near-interfacial V_O defect with one N atom added, a-HfO2 on a-In2O3, 2.0 Å into the amorphous HfO2 from interface 1 / TASK (remark: one site in one model; a metastable level in HSE06; the defect moves or rebonds away from this site; includes a wider rearrangement of the stack; the same calculation in HSE06 missed its lab check) / E(+4/+3) − EV, with EV of amorphous In2O3 1.56 eV / E(+3/+2) − EV, with EV of amorphous In2O3 1.04 eV